DFT results

## CaMg5Pt6 (Cmmm), (010) surface, 12.7 Å film
DFT (PBEsol) results
surface energy γ: 1.60 J/m²

## Al$_6$TeSe$_5$, sheet
WC results
computed energy gap: 1.95 eV

## hexagonal Ca$_2$HfIr$_3$ (No. 194), W dopant on a Hf site, dopant: W, 25%
LAK results
N(E) within ~0.4 eV of E$_F$: 0.598 states/eV per atom

## monoclinic TiTaO$_4$ (No. 14)
MACE-MPA-0 (machine-learned potential) results
V/N: 11.5 A^3/atom

## monoclinic BaNiSiGe (No. 6)
HSE06 hybrid DFT results
V/N: 20.9 A^3/atom

## Sr2BeP2 (Cmc21)
HSE06 hybrid DFT results
remark: doubtful
computed min. direct gap: 1.301 eV

## orthorhombic CaInAlS$_4$ (No. 63), neutral In on the Al site, 28 atoms per supercell, pure elements as reference
DFT-LDA results
remark: doubtful: it includes the strain energy of another functional's geometry
formation energy: 1.35 eV

## tetragonal TiNi$_2$Si$_2$ (No. 139), Al dopant on a Si site, dopant: Al, 5.56%
SCAN+rVV10 results
N(E) within ~0.4 eV of E$_F$: 0.658 states/eV per atom

## Mn6CoPt (P4/mmm), neutral Mn vacancy (next to 2 Co, 8 Mn and 2 Pt), 32-atom cell, from the pure elements
BEEF-vdW results
remark: doubtful: it includes the strain energy of another functional's geometry
formation energy: -1.83 eV

## Pt9CuSn2 (P4/mmm), neutral Cu-on-Pt antisite (site 3 of 4), 24-atom cell
DFT (PBEsol) results
N(E) within ~0.4 eV of E$_F$: 0.688 states/eV per atom

## rhombohedral Sc$_4$Au$_2$AgGa (No. 166), neutral Ga on the Ag site, 32 atoms per supercell, pure elements as reference
r2SCAN meta-GGA results
formation energy: -0.68 eV

## orthorhombic W$_6$SeS$_3$ (No. 38)
HISS results
remark: doubtful: it includes the strain energy of another functional's geometry
mixing energy relative to W$_3$S$_2$ and W$_3$Se$_2$ in the I4/mmm structure: 17.67 meV per atom

## (1 1 0)-oriented tetragonal Sc$_3$BC$_3$ surface (No. 123), 7.0 Å thick layer
r2SCAN meta-GGA results
surface energy γ: 1.26 J/m²

## (1 0 0)-oriented tetragonal Mg$_2$CdZn$_2$Se$_5$ surface (No. 119), 4.1 Å thick layer
HSE06 hybrid DFT results
computed min. direct gap: 3.199 eV

## trigonal Mo$_3$VSe$_7$Te (No. 156), Sb dopant on a Se site (site 4 of 7), 1 of 21 replaced
DFT-LDA results
N(E) within ~0.4 eV of E$_F$: 0.327 states/eV per atom
degree of spin polarisation around E$_F$: -0.61 %
net spin magnetisation per cell: 2.422 Bohr magnetons
largest atomic spin magnetic moment: 0.867 Bohr magnetons

## (1 0 0)-oriented monoclinic Nb$_3$Ni$_5$Sb$_5$ surface (No. 5), 13.8 Å thick layer
DFT (PBEsol) results
surface energy γ: 1.78 J/m²